DFT results

surface-hydroxylated m-HfO2(-111) (2.3 OH_t and 2.3 OH_br per nm²), S atom (in F3S; bonded to 3 F, and to O of the surface) of reacted SF4 (split into F3S (on O) and F (on Hf)), coverage = 0.76/nm2 / r2SCAN ΔSCF on r2SCAN+rVV10 geometries (remark: not checked against measurements; other products may be lower) / S 2p3/2 initial-state shift vs. S bound to 4 F in SF4(g): -1.09 eV
otherwise uncovered GaP(110), reaction PH3(g) + Cl* → PH2* + HCl(g) (exchange with a surface group; the molecule's H atom bonds to the surface group's Cl atom, and the rest of the molecule stays on the surface) at a surface Ga atom, one P neighbour carrying H, 1.25 nm² slab cell / HSE06-D3(BJ)//r2SCAN+rVV10 (remark: its k-points omit Γ, so the gap may be too wide; the saddle may be that of another motion) / computed thin-slab band gap with surface states for the activated complex: 2.35 eV
cell of 16 CaO formula units in the NaCl structure with 4 Be substituting for Ca, single SQS, zero stress, space group P1 / GGA-PBEsol (remark: not checked against measurements) / frequency of the lowest optical mode at Γ in the 32-atom cell without LO-TO splitting: 110 1/cm / maximum zone-center optical frequency ω_max for the 32-atom cell excluding LO-TO splitting: 984 1/cm
wurtzite AlN in P63mc, Li on Al's site next to a vacancy of N, charge +2, spin 1/2, about Cs symmetry, nucleus: Al with 4 N at 1.86 to 1.90 Å, 1.9 Å from the atom with the most spin, mean of 2 alike / PBEsol on HSE06 geometries (remark: the isotropic part lacks core polarization) / a_iso(²⁷Al): -17.3 MHz / ²⁷Al anisotropic hyperfine constant b (A∥ = a + 2b): 0.59 MHz